First-principles data

OsSi in F-43m / r²SCAN+rVV10 / formation energy 0.73 eV/atom; vs measured: OsSi (P213): formation enthalpy = -65.2 kJ/mol (298 K)
orthorhombic Rb4Hf4Ge3O16 in Pba2 / r²SCANh / formation energy -2.74 eV/atom
monoclinic Cs2Cd2Te3 in C2/c, temperature: 300 / Boltzmann equation in PET-MAD, on a structure that the potential relaxed and DFT didn't / mean lattice thermal conductivity at 300 K by the Boltzmann equation in a learned potential 0.36 W/(m K) / lattice thermal conductivity in its best direction at 300 K by the Boltzmann equation in a learned potential 0.44 W/(m K) / lattice thermal conductivity in its worst direction at 300 K by the Boltzmann equation in a learned potential 0.31 W/(m K) / ratio of the best direction's lattice thermal conductivity to the worst's at 300 K by the Boltzmann equation in a learned potential 1.41 / mean lattice thermal conductivity with one isotope of each element at 300 K by the Boltzmann equation in a learned potential 0.37 W/(m K) / mean width of the phonons, as a share of their frequency, at 300 K by the Boltzmann equation in a learned potential 4.40 %
orthorhombic PbPtSe3 in Pnma, temperature: 300 / derived from AMSET without the carriers' screening of phonons (r²SCAN's bands fitted to HSE06's, with spin-orbit coupling), and from the phonons' Boltzmann equation (r²SCAN+rVV10) / peak figure of merit with electrons at 600 K for the lattice scaled from 300 K 1.08
Mn6TeO12 in R-3 / r2SCAN / largest atomic moment 3.22 μB / magnetisation 0.00 T / lead of parallel spins over the best other order -26 meV per magnetic atom
cubic ScZr3CN3 in Pm-3m / r2SCAN / density 6.37 g/cm³ / energy above competing phases 4 meV/atom / cohesive energy 7.20 eV/atom / states at Fermi level 0.23 per eV per atom
CsCo2As2 in P-3m1 / r2SCAN / volume 22.6 Å³/atom
orthorhombic silicon disulfide (SiS2) in Fdd2 / HSE06 / theoretical least direct gap 4.25 eV
Zr2O3 in P-4m2 / r2SCAN / volume 11.3 Å³/atom
cubic HfPdGe in F-43m, temperature: 300 / r2SCAN / lattice thermal conductivity along c at 300 K by the Boltzmann equation in r2SCAN 18.76 W/(m K)
tetragonal InGaTe5 in I-4, temperature: 600, bands: hse06, carriers: electrons, doping: 19 / perturbation theory (r²SCAN) / electronic permittivity, as AMSET was given it 11.6
orthorhombic KInSb4 in Pnma, temperature: 300 / r2SCAN / lattice thermal conductivity along c at 300 K by the Boltzmann equation in r2SCAN 0.52 W/(m K)